Calculated properties

When unstrained KNbO3 (cubic, Pm-3m) is measured, the highest zone-centre phonon is 815 cm⁻¹ (1180 K, LO3 mode, IR reflectance). We ran PBEsol on KNbO3 [Pm-3m] (+1% biaxial strain in the (001) plane) (remark: without LO-TO splitting) and found that its maximum zone-center phonon frequency (no LO-TO splitting) is 487 cm^-1.
When LiZnF3 [Pm-3m] is calculated with PBE (remark: doubtful), the average electronic part of the relative permittivity is 3.903 and the directionally averaged long-wavelength refractive index is 1.976.